{"compound": "CdI2-type nickel(IV) oxide", "system": "+1% biaxial strain in the (0001) plane, other dimensions held", "method": "DFT (LDA)", "energy difference ΔE with respect to the unstrained lattice [meV per atom]": 2.874, "direction-averaged in-plane stress σip (positive for tension) [GPa]": 4.958}
{"compound": "magnesium sulphide", "space_group": "#186", "system": "-1.5% biaxial strain in the (11-20) plane", "method": "PET-MAD-S 1.6+D3(BJ) (machine-learned potential)", "energy difference ΔE with respect to the unstrained lattice [meV per atom]": 2.642, "direction-averaged in-plane stress σip (positive for tension) [GPa]": -1.201}
{"compound": "tellurium", "space_group": "#221", "system": "-3.6% biaxial strain in the (001) plane, other dimensions held", "method": "PET-OMAD-S (machine-learned potential)", "energy difference ΔE with respect to the unstrained lattice [meV per atom]": 34.43, "direction-averaged in-plane stress σip (positive for tension) [GPa]": -5.611}
{"compound": "WMoMnB₂", "space_group": "#65", "system": "-2.25% biaxial strain in the (001) plane", "method": "PET-OMat-S (machine-learned potential)", "energy difference ΔE with respect to the unstrained lattice [meV per atom]": 11.69, "direction-averaged in-plane stress σip (positive for tension) [GPa]": -7.822}
{"compound": "Sr₄MoFe₃O₁₂", "space_group": "#123", "system": "-3% uniaxial strain along [100]", "method": "PET-OMat-S (machine-learned potential)", "energy difference ΔE with respect to the unstrained lattice [meV per atom]": 7.740, "uniaxial stress (tension positive) [GPa]": -6.719}
{"compound": "InGaSeTe", "space_group": "#46", "system": "+1.5% biaxial strain in the (001) plane", "method": "DFT-PBE", "energy difference ΔE with respect to the unstrained lattice [meV per atom]": 1.738, "direction-averaged in-plane stress σip (positive for tension) [GPa]": 0.668}
{"compound": "GeBiSb3Te7", "space_group": "P3m1", "system": "-1.5% biaxial strain in the (0001) plane", "method": "r2SCAN+rVV10", "energy difference ΔE with respect to the unstrained lattice [meV per atom]": 3.696, "direction-averaged in-plane stress σip (positive for tension) [GPa]": -1.220}
{"compound": "Ruddlesden-Popper Sr₂MoO₄", "system": "+3% biaxial strain in the (001) plane", "method": "PET-OMAD-S (machine-learned potential)", "energy difference ΔE with respect to the unstrained lattice [meV per atom]": 19.80, "direction-averaged in-plane stress σip (positive for tension) [GPa]": 6.938}
{"compound": "YSc₂N₃", "space_group": "#164", "system": "+0.8% uniaxial strain along [1-100]", "method": "DFT-PBE", "energy difference ΔE with respect to the unstrained lattice [meV per atom]": 0.747, "uniaxial stress (tension positive) [GPa]": 2.552}
{"compound": "Cu₃In₂GaSe₆", "space_group": "#115", "system": "+1% biaxial strain in the (001) plane, other dimensions held", "method": "SevenNet-0 (machine-learned potential)", "energy difference ΔE with respect to the unstrained lattice [meV per atom]": 1.678, "direction-averaged in-plane stress σip (positive for tension) [GPa]": 1.072}
{"compound": "zinc-blende SiGe", "space_group": "F-43m", "system": "-1.5% biaxial strain in the (001) plane", "method": "DFT-PBEsol", "energy difference ΔE with respect to the unstrained lattice [meV per atom]": 4.726, "direction-averaged in-plane stress σip (positive for tension) [GPa]": -2.367}
{"compound": "molybdic oxide", "system": "two-dimensional structure, -0.5% uniaxial strain in its plane, at right angles to a shortest lattice vector", "method": "MACE-MPA-0 (machine-learned potential)", "energy difference ΔE with respect to the unstrained lattice [meV per atom]": 0.080, "in-plane uniaxial stress (+ tensile, − compressive) [N/m]": -0.292}
{"compound": "FePt₃", "space_group": "#123", "system": "+0.5% biaxial strain in the (001) plane", "method": "EAM (force field)", "energy difference ΔE with respect to the unstrained lattice [meV per atom]": 0.562, "direction-averaged in-plane stress σip (positive for tension) [GPa]": 1.289}
{"compound": "MgZnO2", "space_group": "P3m1", "system": "+1% biaxial strain in the (0001) plane", "method": "PET-OMat-S (machine-learned potential)", "energy difference ΔE with respect to the unstrained lattice [meV per atom]": 1.525, "direction-averaged in-plane stress σip (positive for tension) [GPa]": 1.937}
{"compound": "CdHgBe₂S₄", "space_group": "#156", "system": "+1.5% uniaxial strain along [0001]", "method": "DFT-PBEsol", "energy difference ΔE with respect to the unstrained lattice [meV per atom]": 1.795, "uniaxial stress (tension positive) [GPa]": 2.020}
{"compound": "Cd4SeTe3", "space_group": "P3m1", "system": "-1% biaxial strain in the (0001) plane", "method": "bond-order (force field)", "energy difference ΔE with respect to the unstrained lattice [meV per atom]": 1.570, "direction-averaged in-plane stress σip (positive for tension) [GPa]": -0.772}
{"compound": "Hf₂Ni₂Sn", "space_group": "#127", "system": "+2.25% uniaxial strain along [100], other dimensions held", "method": "PET-MAD-S 1.6 (machine-learned potential)", "energy difference ΔE with respect to the unstrained lattice [meV per atom]": 4.916, "uniaxial stress (tension positive) [GPa]": 4.108}
{"compound": "ZnPb₃O₄", "space_group": "#99", "system": "-0.5% uniaxial strain along [100]", "method": "PET-OMAD-S+D3(BJ) (machine-learned potential)", "energy difference ΔE with respect to the unstrained lattice [meV per atom]": -0.041, "uniaxial stress (tension positive) [GPa]": 0.046}
{"compound": "CdHgZn₂Te₄", "space_group": "#8", "system": "+3% uniaxial strain along [010], other dimensions held", "method": "DFT-PBE", "energy difference ΔE with respect to the unstrained lattice [meV per atom]": 4.976, "uniaxial stress (tension positive) [GPa]": 1.679}
{"compound": "GaIn3N4", "space_group": "P3m1", "system": "+1.8% shear strain between [11-20] and [0001]", "method": "PET-MAD-S 1.6 (machine-learned potential)", "energy difference ΔE with respect to the unstrained lattice [meV per atom]": 0.818, "σ_shear [GPa]": 0.969}
{"compound": "GeSi₂", "space_group": "#8", "system": "+1.6% uniaxial strain along [010]", "method": "DFT-PBE", "energy difference ΔE with respect to the unstrained lattice [meV per atom]": 2.280, "uniaxial stress (tension positive) [GPa]": 1.972}
{"compound": "zinc-blende boron monophosphide", "system": "+2.25% biaxial strain in the (001) plane, other dimensions held", "method": "PET-OMat-S (machine-learned potential)", "energy difference ΔE with respect to the unstrained lattice [meV per atom]": 13.41, "direction-averaged in-plane stress σip (positive for tension) [GPa]": 7.829}
{"compound": "SnGeTe₂", "space_group": "#166", "system": "+1.6% biaxial strain in the (0001) plane, other dimensions held", "method": "DFT-PBEsol", "energy difference ΔE with respect to the unstrained lattice [meV per atom]": 4.914, "direction-averaged in-plane stress σip (positive for tension) [GPa]": 1.750}
{"compound": "MnGa2O4", "space_group": "Fd-3m", "system": "-3% uniaxial strain along [110]", "method": "MACE-MPA-0+D3(BJ) (machine-learned potential)", "energy difference ΔE with respect to the unstrained lattice [meV per atom]": 5.191, "uniaxial stress (tension positive) [GPa]": -5.029}
{"compound": "Zn₇S₂Se₅", "space_group": "#160", "system": "+0.75% uniaxial strain along [0001]", "method": "DFT (LDA)", "energy difference ΔE with respect to the unstrained lattice [meV per atom]": 0.417, "uniaxial stress (tension positive) [GPa]": 0.854}
{"compound": "LiBaAs", "space_group": "#187", "system": "+1.2% biaxial strain in the (0001) plane", "method": "DFT-r2SCAN", "energy difference ΔE with respect to the unstrained lattice [meV per atom]": 1.923, "direction-averaged in-plane stress σip (positive for tension) [GPa]": 1.105}
{"compound": "TiTaSiGe", "space_group": "#47", "system": "-3% biaxial strain in the (010) plane, other dimensions held", "method": "MACE-MPA-0 (machine-learned potential)", "energy difference ΔE with respect to the unstrained lattice [meV per atom]": 45.59, "direction-averaged in-plane stress σip (positive for tension) [GPa]": -16.60}
{"compound": "Zr₂Ti₂CoPt", "space_group": "#12", "system": "-1% biaxial strain in the (100) plane", "method": "EAM (force field)", "energy difference ΔE with respect to the unstrained lattice [meV per atom]": 1.817, "direction-averaged in-plane stress σip (positive for tension) [GPa]": -1.666}
{"compound": "Na₄TiP₂O₉", "space_group": "#67", "system": "+2% uniaxial strain along [001]", "method": "DFT-PBEsol", "energy difference ΔE with respect to the unstrained lattice [meV per atom]": 1.221, "uniaxial stress (tension positive) [GPa]": 1.564}
{"compound": "W₂MoTe₂SSe₃", "system": "two-dimensional structure, +1.5% biaxial strain in its plane", "method": "DFT-PBE", "energy difference ΔE with respect to the unstrained lattice [meV per atom]": 5.565, "mean in-plane stress (σxx + σyy)/2 (negative in compression) [N/m]": 1.839}
{"compound": "tetragonal rutile stannic oxide", "system": "+1.5% biaxial strain in the (110) plane, other dimensions held", "method": "PET-MAD-S 1.6+D3(BJ) (machine-learned potential)", "energy difference ΔE with respect to the unstrained lattice [meV per atom]": 9.004, "direction-averaged in-plane stress σip (positive for tension) [GPa]": 7.805}
{"compound": "HgGeSe2", "space_group": "Pmn21", "system": "+2.4% biaxial strain in the (001) plane", "method": "DFT-PBE", "remark": "doubtful: it relaxed to a cell whose proportions differ from the given one's by over 8%", "energy difference ΔE with respect to the unstrained lattice [meV per atom]": 2.679, "direction-averaged in-plane stress σip (positive for tension) [GPa]": 0.749}